Calculated properties

When ordered BeSi0.5Ge0.5As2 [No. 82] is calculated with PBE+D3(BJ), the mean electron mass is 0.30 m_e.
We ran DFT (PBE) on ordered ScIn0.5Ga0.5O3 [No. 146] and found that its mean electron mass is 0.46 m_e.
When a sheet of HfPtS4 [P2/m] (1 layer) is calculated with optB88-vdW (remark: doubtful: the cell's symmetry or starting geometry may have kept it from a lower structure), the mean electron mass is 0.37 m_e.
We ran PW91 on ordered W0.25Mo0.75Te2 [No. 25] (remark: doubtful) and found that its mean electron mass is 0.49 m_e.
We ran DFT (PBEsol) on SnSiGeO6 [P1] and found that its mean electron mass is 0.46 m_e.
When Nb2Br7Cl [Cm] is calculated with vdW-DF-cx, the mean electron mass is 1.35 m_e.
We ran PBE+D3(BJ) on an atomically thin sheet of epsilon-GaSe (2-layer stack) and found that its mean electron mass is 0.14 m_e.
When an atomically thin sheet of Hf3S4Se2 [No. 8] (1 layer thick) is calculated with PBE+D3(BJ) (remark: doubtful), the mean electron mass is 0.38 m_e.
When ordered TiGe0.5Si0.5O4 [No. 5] is calculated with r2SCAN+D3(BJ)-ATM, the mean electron mass is 3.90 m_e.
When an atomically thin sheet of CdI2-type HfSe2 (2-layer stack) is calculated with GLLB-SC, the mean electron mass is 0.37 m_e.
When In3GaSe3S [Pm] is calculated with r2SCAN+rVV10, the mean electron mass is 0.13 m_e.
When ordered In0.6Al0.4As [No. 44] is calculated with DFT-LDA (remark: doubtful: the gap is so narrow that the bands may be inverted), the mean electron mass is 0.03 m_e.